Calculated properties

Compound & Symmetry & Method & Result \\
\hline
CdHg4Se4Te & I-4m2 & r2SCAN & cell parameter a 4.433 angstrom; length of lattice vector c 31.09 angstrom; density 7.383 g/cc; ⟨dNN⟩ 2.693 angstrom \\
YScO3 & R3c & MACE-MPA-0 (machine-learned potential) & average volume per atom 13.2 Å^3/atom \\